First-principles data

crystal  space group  case  method  remark  result
Ag2Au3 (110)  P4/m, tetragonal  thickness t = 9.0 Å  r²SCAN  doubtful  N(E) within ~0.2 eV of EF 0.320 states/eV per atom
Cu2AgSrSb2  P-3m1, trigonal  -  r²SCAN+SOC  -  N(E) within ~0.2 eV of EF 0.438 states/eV per atom
Al12Cr  -  (001)-oriented film, thickness: approx. 8 Å  HSE06  doubtful  N(E) within ~0.2 eV of EF 0.309 states/eV per atom
WTaN  P3m1, trigonal  -  vdW-DF  -  N(E) within ~0.2 eV of EF 0.599 states/eV per atom; mean magnitude of the group velocity on the Fermi surface 6.084 10⁵ m/s